Simulation summary

KNaS2 [P63/mmc] | derived from HSE06 under pressure (with r2SCAN+rVV10's cells and pressures) | magnitude of the derivative of the HSE06 energy gap with respect to ln V: 0.56 eV